Compound; Space group; Case; Method; Remark; Total spin moment per cell [μ_B]; max. atomic spin moment ms [μ_B]
HgZn₇SeTe₇; Pm, #6; Sb-on-Te substitution (Sb_Te) (site 3 of 7), 1/14 substitution; r²SCAN; doubtful; 0.333; 0.067